First-principles data

Formula  Space group  Functional  Result
Y6CoBi2  P-62m  r2SCAN+rVV10  average Bader volume of Y 20.7 Å3; average Bader volume of Co 37.7 Å3; average Bader volume of Bi 43.8 Å3
HfRhAu2  Cmcm  r2SCAN  average Bader volume of Hf 12.4 Å3; average Bader volume of Rh 17.2 Å3; average Bader volume of Au 18.9 Å3
RhPd3Sb2  No. 72  r2SCAN  average Bader volume of Rh 15.9 Å3; average Bader volume of Pd 17.6 Å3; average Bader volume of Sb 18.9 Å3
Ta2NbO7F  No. 65  r2SCAN  average Bader volume of Ta 8.7 Å3; average Bader volume of Nb 8.9 Å3; average Bader volume of O 13.3 Å3; average Bader volume of F 12.9 Å3
Sn(IO3)4  No. 2  r2SCAN+rVV10  average Bader volume of Sn 9.9 Å3; average Bader volume of I 15.8 Å3; average Bader volume of O 15.7 Å3
L12 LiAl3  -  r2SCAN  average Bader volume of Li 3.3 Å3; average Bader volume of Al 20.2 Å3
CsInO2  No. 33  r2SCAN  average Bader volume of Cs 33.6 Å3; average Bader volume of In 15.6 Å3; average Bader volume of O 18.2 Å3
Ni2Rh2IrPt2  C2/m  r2SCAN  average Bader volume of Ni 10.2 Å3; average Bader volume of Rh 13.7 Å3; average Bader volume of Ir 15.7 Å3; average Bader volume of Pt 15.8 Å3
HfTiIn2  No. 123  r2SCAN  average Bader volume of Hf 18.5 Å3; average Bader volume of Ti 14.1 Å3; average Bader volume of In 24.3 Å3
Pd6Cu5Ge  No. 65  r2SCAN  average Bader volume of Pd 15.6 Å3; average Bader volume of Cu 11.0 Å3; average Bader volume of Ge 12.2 Å3
W2Mo  No. 164  r2SCAN  average Bader volume of W 16.3 Å3; average Bader volume of Mo 14.8 Å3
NaAuBr4·2H2O  Pnma  r2SCAN+rVV10  average Bader volume of Na 9.0 Å3; average Bader volume of Au 21.4 Å3; average Bader volume of O 18.8 Å3; average Bader volume of H 2.6 Å3; average Bader volume of Br 34.1 Å3
C16H18Br2N2NiO2S4  No. 2  r2SCAN+rVV10  average Bader volume of Br 38.7 Å3
CsNaOsO4  No. 82  r2SCAN  average Bader volume of Cs 36.4 Å3; average Bader volume of Na 9.8 Å3; average Bader volume of Os 17.9 Å3; average Bader volume of O 19.2 Å3
CaMg2  No. 227  r2SCAN  average Bader volume of Ca 18.3 Å3; average Bader volume of Mg 33.3 Å3
Ca3ZnGe3  No. 12  r2SCAN  average Bader volume of Ca 14.9 Å3; average Bader volume of Zn 19.2 Å3; average Bader volume of Ge 32.0 Å3